According to HSE06 on r2SCAN geometries, an O atom (bonded to 1 In, 1 Ga and 2 Zn; 3.83 Å from the defect) at an O vacancy holding two H (charge +2; as one H on metal and a hydroxyl; the missing O was bonded to 1 Ga and 3 Zn; nearest metals Zn at 1.8 Å, Zn at 1.9 Å, Zn at 2.7 Å, Ga at 3.1 Å and In at 3.4 Å) in amorphous InGaZnO₄ (remark: such values missed their lab check; a learned potential made the glass) has a ¹⁷O quadrupole coupling constant (C_Q) of 3.85 MHz.